Calculated properties

crystal, system, theory, remark, result
amorphous InGaZnO4 (cooled at 3 K/ps), "O atom (bonded to 2 In and 2 Ga; 2.84 Å from the defect) at an O vacancy holding one H (charge -1; as H on metal; the missing O was bonded to 3 In; nearest metals In at 1.9 Å, In at 1.9 Å, In at 2.0 Å, Zn at 2.9 Å and Ga at 3.5 Å)", HSE06 on r2SCAN geometries, "such values missed their lab check; a learned potential made the glass; metals trap two of the electrons, and in HSE06 such forms are almost never as stable as charge +1; includes a lasting rearrangement of the glass", ¹⁷O quadrupolar coupling constant C_Q -3.91 MHz
a-InGaZnO (In:Ga:Zn = 2:1:2), "O atom (of a hydroxyl; neighbours Zn at 1.94 Å (which has 4 O), In at 2.06 Å (5 O); H at 0.979 Å; 0.98 Å from the defect) at interstitial H (charge +1; as a hydroxyl; nearest metals Zn at 2.5 Å, Zn at 2.5 Å, Zn at 2.5 Å, In at 2.6 Å and In at 2.7 Å)", HSE06 on r2SCAN geometries, "such values missed their lab check; a learned potential made the glass; the structure isn't a minimum in HSE06; the sign means little, as η is near 1", ¹⁷O quadrupolar coupling constant C_Q 5.64 MHz; electric field gradient asymmetry parameter 0.91
a-InGaZnO (In:Ga:Zn = 1:1:2), "O atom (bonded to 2 In and 1 Ga; 3.38 Å from the defect) at an O vacancy holding one H (charge +1; as H on metal; the missing O was bonded to 2 In and 2 Zn; nearest metals Zn at 1.9 Å, In at 2.1 Å, In at 2.5 Å, Zn at 3.0 Å and Ga at 3.4 Å)", LAK on r2SCAN geometries, such values missed their lab check; a learned potential made the glass, ¹⁷O quadrupolar coupling constant C_Q 3.35 MHz
a-InGaZnO (In:Ga:Zn = 4:1:1), "O atom (bonded to 3 In; 2.20 Å from the defect) at an O vacancy holding one H (charge +1; as H on metal; the missing O was bonded to 4 In; nearest metals In at 2.0 Å, In at 2.1 Å, In at 2.2 Å, In at 2.8 Å and In at 3.7 Å)", LAK on r2SCAN geometries, such values missed their lab check; a learned potential made the glass, ¹⁷O quadrupolar coupling constant C_Q 5.00 MHz
a-InGaZnO (In:Ga:Zn = 2:2:1), "O atom (bonded to 1 In and 2 Ga; 2.45 Å from the defect) at interstitial H (charge -1; as H on metal; nearest metals In at 1.7 Å, Ga at 2.5 Å, Ga at 2.6 Å, Zn at 3.2 Å and Ga at 3.3 Å)", LAK on r2SCAN geometries, such values missed their lab check; a learned potential made the glass; usually not the lowest form at this charge; includes a lasting rearrangement of the glass, ¹⁷O quadrupolar coupling constant C_Q 5.33 MHz
a-InGaZnO (In:Ga:Zn = 1:2:1), "O atom (bonded to 1 In and 2 Ga; 3.28 Å from the defect) at interstitial H (charge +1; as a hydroxyl; nearest metals Ga at 2.4 Å, Ga at 2.4 Å, Zn at 2.4 Å, Ga at 2.7 Å and Zn at 2.9 Å)", r²SCAN, such values missed their lab check; a learned potential made the glass, ¹⁷O quadrupolar coupling constant C_Q 5.60 MHz; electric field gradient asymmetry parameter 0.53
a-InGaZnO (In:Ga:Zn = 1:3:2), "O atom (bonded to 1 In and 2 Ga at 1.82 to 2.12 Å), non-defective cell, melt-quench realization 1", HSE06 on r2SCAN geometries, such values missed their lab check; a learned potential made the glass, ¹⁷O quadrupolar coupling constant C_Q 4.58 MHz
a-InGaZnO (In:Ga:Zn = 5:1:3), "O atom (bonded to 2 In and 2 Zn at 1.92 to 2.61 Å), non-defective cell, melt-quench realization 3", HSE06 on r2SCAN geometries, such values missed their lab check; a learned potential made the glass, ¹⁷O quadrupolar coupling constant C_Q 2.09 MHz
amorphous In-Ga-Zn oxide (In:Ga:Zn = 2:1:1), "O atom (bonded to 3 In and 1 Ga; 2.92 Å from the defect) at an O vacancy (charge +2; the missing O was bonded to 2 In and 1 Ga; nearest metals In at 2.2 Å, Ga at 2.9 Å, Zn at 3.2 Å, In at 3.4 Å and Ga at 3.8 Å)", LAK on r2SCAN geometries, such values missed their lab check; a learned potential made the glass, ¹⁷O quadrupolar coupling constant C_Q -2.55 MHz
a-InGaZnO (In:Ga:Zn = 3:1:1), "O atom (bonded to 3 In at 2.09 to 2.14 Å), non-defective cell, melt-quench realization 4", r²SCAN, such values missed their lab check; a learned potential made the glass, ¹⁷O quadrupolar coupling constant C_Q 5.66 MHz; electric field gradient asymmetry parameter 0.49
amorphous In-Ga-Zn oxide (In:Ga:Zn = 10:1:1), "O atom (bonded to 3 In; 3.20 Å from the defect) at an O vacancy (charge +2; the missing O was bonded to 2 In and 1 Zn; nearest metals In at 2.1 Å, Zn at 2.2 Å, In at 2.6 Å, In at 3.3 Å and In at 3.4 Å)", HSE06 on r2SCAN geometries, such values missed their lab check; a learned potential made the glass, ¹⁷O quadrupolar coupling constant C_Q 5.40 MHz
amorphous indium gallium oxide with an atomic In:Ga ratio of 3:1, "O atom (bonded to 2 In and 2 Ga at 1.89 to 2.45 Å), non-defective cell, melt-quench realization 1", LAK on r2SCAN geometries, such values missed their lab check; a learned potential made the glass, ¹⁷O quadrupolar coupling constant C_Q 2.98 MHz
amorphous indium zinc oxide with an atomic In:Zn ratio of 1:3, "O atom (bonded to 4 Zn at 1.92 to 2.02 Å), non-defective cell, melt-quench realization 1", LAK on r2SCAN geometries, such values missed their lab check; a learned potential made the glass, ¹⁷O quadrupolar coupling constant C_Q 1.89 MHz
a-InGaZnO (In:Ga:Zn = 3:1:2), "O atom (bonded to 3 In and 1 Zn at 1.97 to 2.60 Å), non-defective cell, melt-quench realization 3", r2SCAN with semicore states, such values missed their lab check; a learned potential made the glass, ¹⁷O quadrupolar coupling constant C_Q 3.04 MHz
amorphous In-Ga oxide (In:Ga = 1:1), "O atom (bonded to 1 In and 2 Ga; to 2 In and 2 Ga without the defect; 2.56 Å from the defect) at interstitial H (charge -1; as H on metal; nearest metals Ga at 1.7 Å, In at 2.0 Å, In at 2.7 Å, Ga at 3.0 Å and In at 3.6 Å)", LAK on r2SCAN geometries, such values missed their lab check; a learned potential made the glass; usually not the lowest form at this charge, ¹⁷O quadrupolar coupling constant C_Q 4.99 MHz
amorphous gallium zinc oxide with an atomic Ga:Zn ratio of 2:1, "O atom (bonded to 2 Ga and 2 Zn at 1.96 to 2.13 Å), non-defective cell, melt-quench realization 2", HSE06 on r2SCAN geometries, such values missed their lab check; a learned potential made the glass, ¹⁷O quadrupolar coupling constant C_Q -3.03 MHz
a-InGaZnO (In:Ga:Zn = 1:3:6), "O atom (bonded to 2 In and 2 Zn; 2.91 Å from the defect) at interstitial H (charge -1; as H on metal; nearest metals Zn at 1.7 Å, In at 1.9 Å, Zn at 2.8 Å, Zn at 2.9 Å and Zn at 3.2 Å)", HSE06 on r2SCAN geometries, such values missed their lab check; a learned potential made the glass; usually not the lowest form at this charge, ¹⁷O quadrupolar coupling constant C_Q 2.44 MHz
amorphous-phase Ga2O3, "O atom (bonded to 3 Ga; 3.61 Å from the defect) at an O vacancy holding one H (charge -1; as H on metal; the missing O was bonded to 3 Ga; nearest metals Ga at 1.1 Å, Ga at 1.6 Å, Ga at 2.5 Å, Ga at 3.1 Å and Ga at 3.4 Å)", LAK on r2SCAN geometries, "such values missed their lab check; a learned potential made the glass; metals trap two of the electrons, and in HSE06 such forms are almost never as stable as charge +1", ¹⁷O quadrupolar coupling constant C_Q 4.58 MHz
a-InGaZnO (In:Ga:Zn = 5:1:6), "O atom (bonded to 1 In and 3 Zn at 1.97 to 2.11 Å), non-defective cell, melt-quench realization 1", LAK on r2SCAN geometries, such values missed their lab check; a learned potential made the glass, ¹⁷O quadrupolar coupling constant C_Q 2.10 MHz
amorphous In-Ga-Zn oxide (In:Ga:Zn = 4:2:3), "O atom (neighbours Zn at 1.86 Å (which has 4 O), Zn at 1.88 Å (4 O), In at 2.05 Å (5 O); 2.45 Å from the defect) at interstitial H (charge -1; as H on metal; nearest metals In at 1.9 Å, In at 2.1 Å, In at 3.0 Å, Zn at 3.3 Å and Ga at 3.6 Å)", r²SCAN, such values missed their lab check; a learned potential made the glass; usually not the lowest form at this charge, ¹⁷O quadrupolar coupling constant C_Q 5.12 MHz; electric field gradient asymmetry parameter 0.33
amorphous-phase In2O3, "O atom (bonded to 4 In at 2.14 to 2.26 Å), non-defective cell, melt-quench realization 3", r²SCAN, such values missed their lab check; a learned potential made the glass, ¹⁷O quadrupolar coupling constant C_Q -2.18 MHz; electric field gradient asymmetry parameter 0.77
amorphous In-Ga-Zn oxide (In:Ga:Zn = 1:1:4), "O atom (bonded to 2 Ga and 2 Zn; 3.17 Å from the defect) at an O vacancy (charge 0; the missing O was bonded to 1 In, 1 Ga and 2 Zn; nearest metals Ga at 1.6 Å, Zn at 1.7 Å, In at 2.4 Å, Zn at 2.6 Å and Zn at 3.3 Å)", HSE06 on r2SCAN geometries, such values missed their lab check; a learned potential made the glass, ¹⁷O quadrupolar coupling constant C_Q 2.78 MHz
amorphous indium zinc oxide with an atomic In:Zn ratio of 1:1, "O atom (bonded to 3 In and 1 Zn; 2.82 Å from the defect) at an O vacancy holding one H (charge +1; as H on metal; the missing O was bonded to 1 In and 3 Zn; nearest metals Zn at 1.7 Å, In at 2.2 Å, Zn at 2.4 Å, Zn at 2.5 Å and In at 3.3 Å)", HSE06 on r2SCAN geometries, such values missed their lab check; a learned potential made the glass, ¹⁷O quadrupolar coupling constant C_Q 2.57 MHz
amorphous In-Ga-Zn oxide (In:Ga:Zn = 2:3:1), "O atom (bonded to 2 Ga and 1 Zn at 1.82 to 2.00 Å), defect-free, quenched sample 2", r2SCAN with semicore states, such values missed their lab check; a learned potential made the glass, ¹⁷O quadrupolar coupling constant C_Q 6.44 MHz